Calculated properties

crystal; space group; method; result
CdInNpCl₆; #163; r²SCAN+U; ΔEf -1.70 eV atom⁻¹
LaZrNi₈B₂; #191; DFT (r2SCAN); "shear modulus μ 81.7 GPa; elastic modulus 212 GPa; Poisson's ratio σ 0.30; density 8.20 g/cc; bulk modulus B 176 GPa; AU 0.02"
Rb₂TlNbS₄; #82; r²SCAN+rVV10; energy separation between the two highest valence bands 0.94 eV
CaYPtCu; Amm2; DFT (r2SCAN); "unscreened plasma energy of the conduction electrons 4.00 eV; minimum Drude plasma frequency over polarization directions 3.28 eV; energy of the lowest plasmon mode 11.31 eV; plasmonic quality factor −ε1/ε2 at 633 nm 0.43; opaque-surface solar absorptance α_sol 41 %; light transmittance τv of a 10 nm layer 35 %"
C15H14INO; P21; r²SCAN+rVV10; atomic volume 9.8 Å³/atom
Ba₃Ga₂SnSi; #44; DFT (r2SCAN); "absorptive part of the interband relative permittivity at 0.5 eV 5.3; absorptive part of the interband relative permittivity at 0.75 eV 8.9; absorptive part of the interband relative permittivity at 1 eV 13; absorptive part of the interband relative permittivity at 1.25 eV 12; absorptive part of the interband relative permittivity at 1.5 eV 12; absorptive part of the interband relative permittivity at 2 eV 14"
Rb₂AcBiSe₄; #10; r²SCAN+rVV10; "first-neighbor distance r(Bi–Se) 2.99 angstrom; first-neighbor distance r(Ac–Se) 3.09 angstrom; first-neighbor distance r(Rb–Se) 3.40 angstrom"
Rh₆Al₂B; #225; DFT (r2SCAN); "volume-specific absorption cross-section σ_abs/V of a small sphere in H₂O (400–700 nm) 14 μm²/μm³; volume-specific absorption cross-section σ_abs/V of a small sphere in H₂O (700–1350 nm) 4.7 μm²/μm³"